Computed values

Within rev-vdW-DF2, Zr2SeTe3 (P3m1) (on the lattice of Mo2SeTe3) is found to have a N(E) within ~0.2 eV of EF of 0.917 states/eV per atom. Within PET-OMat-S (machine-learned potential), orthorhombic TiAgCoAl (Pmmm) is found to have a cell volume per atom of 14.8 Å3/atom. Within SevenNet-l3i5 (machine-learned potential), rhombohedral CrVO3 (R3c) is found to have a cell volume per atom of 10.5 Å3/atom. orthorhombic Ta3Nb3Sn2 (Pmm2) was studied in PBEsol, where its unit-cell edge length a equals 5.201 Å, its b equals 5.321 Å, its c-axis length equals 5.257 Å, its theoretical density equals 12.09 g cm⁻³, its mean NN distance equals 2.667 Å and its shortest bond length from Nb to its first coordination sphere equals 2.549 Å. Within PBE, scheelite-type NaO4I (ε_biax = +3% in the (001) plane, all other strains zero) is found to have a total (electronic + ionic) dielectric constant of 12.4. Experiment gives unstrained NaO4I (scheelite structure, I41/a) a static permittivity of 6.3 (polycrystal, 298 K). tetragonal Sr3CoO4F (I4/mcm) was studied in PBE+U, where its cell volume per atom equals 14.9 Å3/atom. orthorhombic K2MnO2 (Ibam) was studied in PBE+U, where its total magnetic moment per atom equals 0.00 μ_B/atom. Within LDA, CuAl3 (C2/m) (on the lattice of AgAl3) is found to have a calculated bandgap energy of 0.00 eV. rhombohedral In2PAs (R3m) (+1% axial strain in the [11-20] direction) was studied in MACE-MPA-0 (machine-learned potential), where its total energy per atom referenced to zero strain equals 0.578 meV per atom and its axial stress under uniaxial loading (tensile positive) equals 0.657 GPa. tetragonal Be12Fe (I4/mmm) (same cell size and shape as Be12Ti) was studied in LDA, where its total magnetic moment per atom equals 0.00 μ_B/atom. Within PBE, tetragonal Zr2GeSiO8 (I-4) (+2% isotropic strain within the (100) plane) is found to have a hole effective mass (harmonic mean over directions) of 1.488 m0, a total energy per atom referenced to zero strain of 7.774 meV per atom and an average of the two in-plane principal stresses (tension taken as positive) of 6.052 GPa. monoclinic Hf2N2O (C2/m) was studied in HSEsol, where its calculated bandgap energy equals 3.04 eV. Within vdW-DF-cx, orthorhombic NiGe2 (Cmce) (-1% isotropic strain within the (001) plane) is found to have a cell volume per atom of 14.8 Å3/atom. Within rSCAN, rhombohedral VCl3 (R-3) (at a pressure of 6 GPa) is found to have a maximum atom-resolved spin moment of 1.726 Bohr magnetons. tetragonal ZnCdPb2O4 (I4mm) was studied in rVV10, where its cell volume per atom equals 18.1 Å3/atom. Within PBE+U, HoCrSi2O7 (Cmme) is found to have a cell volume per atom of 10.8 Å3/atom.